Calculated properties

According to r2SCAN, MnFe6Co in I4/mmm has a D(E) averaged from about 0.4 eV below to about 0.4 eV above E_F of 0.703 states/eV per atom, a spin polarization near E_F of -58.64 % and a largest local magnetic moment (spin contribution) of 3.322 μB. At the SevenNet-0 (machine-learned potential) level, Cl substituting for Te (site 3 of 3) in GeBi4STe6 in P-3m1 (1 in 18) (remark: doubtful: it includes the strain energy of another functional's geometry) shows a substitution energy E_sub of -0.9 eV. According to DD-r2SCANH+SOC, SrAgBiSe3 in P21/m has a calculated largest gap near E_F of 1.083 eV and a calculated HOMO-LUMO gap of 1.083 eV. According to r2SCAN, the (10-10) surface of Cd3SSe2 in P63mc (11.0 Å film) has an electron affinity χ of 4.4 eV. According to HSEsol+SOC, the (1 0 0) facet of tetragonal La2Rh2Au in P4/mbm (3.7 Å film) has a workfunction of 2.8 eV. At the HSE06 level, tetragonal SrPt2CuGa in I-4m2 shows a D(E) averaged from about 0.4 eV below to about 0.4 eV above E_F of 0.323 states/eV per atom. At the PBEsol level, monoclinic Ag2SnSTe2 in Cm shows an a of 7.454 angstrom, a lattice constant b of 13.24 angstrom and a cell parameter along the c axis of 7.073 angstrom. According to PBEsol, the (11-20) facet of trigonal CaTlSbCl6 in P312 (14.0 Å film) has an ionization potential of 6.6 eV. According to r2SCAN, a substitutional vanadium impurity at the tin site in stannite-type Cu2HgSnTe4 (1 in 4) (remark: doubtful: the moment doesn't fit the electron count, so bands are partly filled on this k-mesh) has a net spin magnetic moment per cell of 1.833 μB and a largest local magnetic moment (spin contribution) of 2.101 μB. At the PBEsol level, BaSi2 in P6/mmm shows a D(E) averaged from about 0.2 eV below to about 0.2 eV above E_F of 0.580 states/eV per atom and an average Fermi velocity of 5.491 10⁵ m/s. According to PBEsol, a neutral W vacancy (site 3 of 3) in VW3Se8 in Pmm2 (24-atom cell, from the pure elements) (remark: doubtful: it includes the strain energy of another functional's geometry) has a formation energy E_f of 4.8 eV. At the r2SCAN level, Ca2CoNaN in P4/mmm shows a cell volume per atom of 19 Å3/atom. At the PET-OMat-S (machine-learned potential) level, tetragonal Ca2NiAgC in P4/mmm shows an E_form of -0.2 eV per atom. According to HSE06, the (1 1 0) facet of tetragonal Zr2TiCu in P4/mmm (6.5 Å film) (remark: doubtful: it includes the strain energy of another functional's geometry) has a surface energy per unit area of 1.8 J/m2. According to PBEsol, a neutral vacant arsenic site in rhombohedral BaHfAs2 in R-3m (28-atom cell) has a D(E) averaged from about 0.4 eV below to about 0.4 eV above E_F of 0.342 states/eV per atom. According to MACE-MPA-0 (machine-learned potential), tetragonal Sr2TaO4 in I4/mmm has a minimum optical phonon frequency ω_min at the Γ point (imaginary modes negative) of 73.71 cm⁻¹. At the r2SCAN+D4 level, the (1 0 0) facet of orthorhombic K2MgH3F in Immm (9.9 Å film) shows an ionization potential of 4.4 eV. According to PBEsol+D3(BJ), CuInBrI3 in P1 has a calculated largest gap near E_F of 1.251 eV and a calculated HOMO-LUMO gap of 1.251 eV. At the HSE06 level, a neutral vacant gallium site (site 2 of 5) in monoclinic InGa5P6 in Pm (24-atom cell) (remark: doubtful: the moment doesn't fit the electron count, so bands are partly filled on this k-mesh) shows a calculated largest gap near E_F of 1.033 eV, a calculated HOMO-LUMO gap of 0.000 eV, a net spin magnetic moment per cell of 1.25 μB and a largest local magnetic moment (spin contribution) of 0.262 μB. According to r2SCAN+rVV10, a sheet of NiBi2F8 in C2/m (1 layer) (remark: not the ground state) has a cleavage energy of 0.4 J/m2. At the PET-OMat-S (machine-learned potential) level, monoclinic Ag9Cu in P2/m shows a bulk modulus K of 89 GPa. According to r2SCAN, a substitutional germanium impurity at the aluminum site (site 4 of 4) in monoclinic ordered Ga0.5Al0.5As0.875Sb0.125 in Cm (1 in 8) (remark: doubtful) has a net spin magnetic moment per cell of 0.111 μB and a largest local magnetic moment (spin contribution) of 0.018 μB. At the PBEsol level, Pb6Se3STe2 in C2 shows a cell volume per atom of 30 Å3/atom. According to PBEsol, a neutral H interstitial in HfSnO4 in P-421m (24-atom cell, from the pure elements) has a formation energy E_f of 1.2 eV.